Calculated properties

formula  space group  method  absorptive part of the interband relative permittivity at 3 eV  absorptive part of the interband relative permittivity at 5 eV
SrAg₂ZnAl  Imm2  r²SCAN  4.3  4.3